compound	system	method	remark	n-type Schottky barrier with polarisation pointing away from the interface [eV]	n-type Schottky barrier with polarisation pointing towards the interface [eV]	p-type SBH (polarization away from the interface) [eV]	p-type SBH (polarization into the interface) [eV]
a shorted capacitor of polar (Pca21) Hf0.5Zr0.5O2 (001) between W(110) electrodes	8 cation planes thick, ordered alloy, at +1% biaxial strain, bcc W strained to fit the film, abrupt single-domain model, polarization counted from cubic fluorite	PBEsol on r2SCAN+rVV10 geometries	the same calculation in HSE06 missed its lab check	1.35	1.61	2.68	2.41
a shorted capacitor of wurtzite AlN (0001) between V-ended VN(111) electrodes	8 cation planes thick, rock-salt VN strained to fit the film, abrupt single-domain model	RPBE on r2SCAN+rVV10 geometries	the same calculation in HSE06 missed its lab check; the electrode is strained by up to 5.6%; an electrode reconstructed	1.33	2.60	3.05	1.78
metal-ferroelectric-metal stack of (001)-oriented P4mm PbTiO3 and Al(001) electrodes at zero bias	17 cation planes thick, ending in PbO, fcc Al strained to fit the film, abrupt single-domain model	TASK on r2SCAN+rVV10 geometries	the same calculation in HSE06 missed its lab check; sensitive to the k-mesh; a band edge is near the Fermi level in r2SCAN+rVV10, so carriers may spill into the film	0.70	0.21	1.85	2.33
shorted MIM capacitor with a wurtzite AlN(0001) dielectric and Nb(110) electrodes	8 cation monolayers, single-domain state, abrupt contacts to body-centred cubic Nb strained onto the film	PBEsol on r2SCAN+rVV10 geometries	the same calculation in HSE06 missed its lab check	1.80	2.26	2.44	1.98
short-circuited thin-film capacitor of (001)-oriented P4mm BaTiO3 contacted by the SrO planes of two SrRuO3(001) electrodes	17 cation planes thick, ending in TiO2, cubic perovskite SrRuO3 strained to fit the film, abrupt single-domain model, with Zr in place of all the outermost cations at its top interface, polarized away from the top interface	RPBE on r2SCAN+rVV10 geometries	the same calculation in HSE06 missed its lab check; a band edge is near the Fermi level in r2SCAN+rVV10, so carriers may spill into the film	0.69	0.13	1.20	1.76
short-circuited thin-film capacitor of (001)-oriented P4mm PbTiO3 contacted by the RuO2 planes of two SrRuO3(001) electrodes	17 cation planes thick, ending in PbO, cubic perovskite SrRuO3 strained to fit the film, abrupt single-domain model, with Ba in place of all the outermost cations at its top interface, polarized toward the top interface	spin-polarized r2SCAN+rVV10 on geometries relaxed without spin	the same calculation in HSE06 missed its lab check; carriers spilled into the film in r2SCAN+rVV10, so barriers and fields reflect a pinned band edge, not the interface	1.10	-0.22	0.84	2.15
metal-ferroelectric-metal stack of (001)-oriented P4mm BaTiO3 and Cr(001) electrodes at zero bias	17 cation planes thick, ending in BaO, bcc Cr strained to fit the film, abrupt single-domain model, polarity named as it started	r2SCAN+rVV10	the same calculation in HSE06 missed its lab check; the film lost most of its polarization as it relaxed; carriers spilled into the film in r2SCAN+rVV10, so barriers and fields reflect a pinned band edge, not the interface; rough, as the potential in the film isn't linear	-0.46	-0.47	2.61	2.62
zero-bias junction of w-Zn0.67Mg0.33O(0001) with Ta-terminated TaN(111) on both sides	single-domain film 8 cation planes thick, less abundant cation ordered in zigzag chains, TaN in the rock-salt structure strained to match the film	HSE06 band edges on the r2SCAN+rVV10 line-up	this method missed its lab check; an interface reacted; carriers spilled into the film in r2SCAN+rVV10, so barriers and fields reflect a pinned band edge, not the interface	0.45	0.00	3.01	3.46
a shorted capacitor of tetragonal (P4mm) PbTiO3 (001) between Pt(001) electrodes	17 cation planes thick, ending in PbO, at -2% biaxial strain, fcc Pt strained to fit the film, abrupt single-domain model	RPBE on r2SCAN+rVV10 geometries	the same calculation in HSE06 missed its lab check	1.36	0.73	0.45	1.09
a shorted capacitor of wurtzite AlN (0001) between W(110) electrodes	12 cation planes thick, bcc W strained to fit the film, abrupt single-domain model	RPBE on r2SCAN+rVV10 geometries	the same calculation in HSE06 missed its lab check	1.73	2.58	2.62	1.78
metal–ferroelectric–metal stack (P4mm PbTiO3 (001) film, VN (001) electrodes, short-circuited)	17 cation planes thick, ending in PbO, rock-salt VN strained to fit the film, abrupt single-domain model	HSE06 band edges on the r2SCAN+rVV10 line-up	this method missed its lab check; the electrode is strained by up to 5.3%; carriers spilled into the film in r2SCAN+rVV10, so barriers and fields reflect a pinned band edge, not the interface	0.37	0.44	2.58	2.51
zero-bias junction of w-AlN(0001) with Nb-terminated NbN(111) on both sides	thickness 8 cation planes, B1-NbN strained in plane to the ferroelectric, atomically sharp interfaces, monodomain	LDA on r2SCAN+rVV10 geometries	the same calculation in HSE06 missed its lab check; an electrode reconstructed	2.43	1.93	1.88	2.38
wurtzite-phase Al0.67Sc0.33N (0001) layer between two grounded Re (0001) contacts	8 cation layers thick, ordered alloy with zigzag minority-cation chains, hcp Re strained to match the film, single domain, abrupt interfaces	r2SCAN+rVV10	the same calculation in HSE06 missed its lab check	1.21	1.31	2.12	2.02
short-circuited Ru(0001)/Hf0.5Zr0.5O2(111)/Ru(0001) capacitor with a polar Pca2_1 film	ordered alloy, 6 cation layers thick, Ru (hcp) strained to the film's in-plane lattice, single down-polarized domain, abrupt interfaces, polarization zero at cubic fluorite, top interface enriched by 1/2 F per topmost cation	HSE06 band edges on the r2SCAN+rVV10 line-up	this method missed its lab check	2.18	2.48	3.58	3.29
zero-bias junction of w-GaN(0001) with Ti-terminated TiN(111) on both sides	thickness 8 cation planes, B1-TiN strained in plane to the ferroelectric, atomically sharp interfaces, monodomain	self-consistent HSE06 on r2SCAN+rVV10 geometries	the same calculation in HSE06 missed its lab check; the electrode is strained by up to 6.6%; carriers spilled into the film in r2SCAN+rVV10, so barriers and fields reflect a pinned band edge, not the interface; in GaN, electron barriers came out too high and hole barriers too low; a hybrid is unreliable in the metal	0.15	1.11	3.09	2.14
zero-bias junction of w-Al0.67Sc0.33N(0001) with C-terminated TaC(111) on both sides	t_FE = 8 cation layers, ordered alloy (minority-cation zigzag chains), B1-TaC strained to match the FE, single domain, abrupt electrode/FE interfaces	HSE06 band edges on the r2SCAN+rVV10 line-up	this method missed its lab check	2.12	2.54	2.16	1.74
a shorted capacitor of wurtzite AlN (0001) between N-ended TiN(111) electrodes	8 cation planes thick, rock-salt TiN strained to fit the film, abrupt single-domain model	LDA on r2SCAN+rVV10 geometries	the same calculation in HSE06 missed its lab check; an electrode reconstructed; sensitive to the k-mesh	2.52	2.87	1.82	1.46
shorted MIM capacitor with a wurtzite GaN(0001) dielectric and Cr(110) electrodes	8 cation planes thick, bcc Cr strained to fit the film, single domain	PBEsol on r2SCAN+rVV10 geometries	the same calculation in HSE06 missed its lab check; an interface reacted; sensitive to spin; carriers spilled into the film in r2SCAN+rVV10, so barriers and fields reflect a pinned band edge, not the interface; in GaN, electron barriers came out too high and hole barriers too low	-0.27	1.14	2.16	0.74
MFM capacitor at V = 0 (film: Pca21 Hf0.5Zr0.5O2 (001), both electrodes: TiC (111) with C termination)	8 cation planes thick, ordered alloy, rock-salt TiC strained to fit the film, single domain, polarization counted from cubic fluorite	TASK on r2SCAN+rVV10 geometries	the same calculation in HSE06 missed its lab check; an electrode reconstructed; an interface reacted	2.39	2.62	3.00	2.77
shorted MIM structure with rhodium-terminated RhAl(001) plates and a (001)-oriented P4mm KNbO3 insulator	t_FE = 17 cation layers, KO-terminated, RhAl (CsCl type) strained to the FE lattice, sharp interfaces, single domain	TASK on r2SCAN+rVV10 geometries	the same calculation in HSE06 missed its lab check; the electrode is strained by up to 5.6%; carriers spilled into the film in r2SCAN+rVV10, so barriers and fields reflect a pinned band edge, not the interface	1.11	0.10	1.33	2.34
metal-ferroelectric-metal stack of (001)-oriented P4mm PbTiO3 and Ir(001) electrodes at zero bias	17 cation planes thick, ending in PbO, fcc Ir strained to fit the film, abrupt single-domain model	PBEsol with a finer k-mesh on r2SCAN+rVV10 geometries	the same calculation in HSE06 missed its lab check	0.64	0.84	1.07	0.87
TiN(001)/wz-Al0.67Sc0.33N(0001)/TiN(001) stack in short circuit	t_FE = 8 cation layers, ordered alloy (minority-cation zigzag chains), B1-TiN strained to match the FE, single domain, abrupt electrode/FE interfaces	RPBE on r2SCAN+rVV10 geometries	the same calculation in HSE06 missed its lab check; the electrode is strained by up to 5.6%; a band edge is near the Fermi level in r2SCAN+rVV10, so carriers may spill into the film	1.02	0.05	1.64	2.61
shorted MIM capacitor with a wurtzite Al0.67Sc0.33N(0001) dielectric and Mo(110) electrodes	8 cation planes thick, ordered alloy with zigzag chains of the rarer cation, bcc Mo strained to fit the film, abrupt single-domain model, with 2/3 N added for each outermost cation at its top interface, polarized away from the top interface	LDA on r2SCAN+rVV10 geometries	the same calculation in HSE06 missed its lab check; an electrode reconstructed	1.43	1.05	1.25	1.64
a shorted capacitor of wurtzite AlN (0001) between Co-ended CoSi2(001) electrodes	8 cation planes thick, fluorite-type CoSi2 strained to fit the film, abrupt single-domain model	RPBE on r2SCAN+rVV10 geometries	the same calculation in HSE06 missed its lab check; an electrode reconstructed	3.15	1.85	1.15	2.44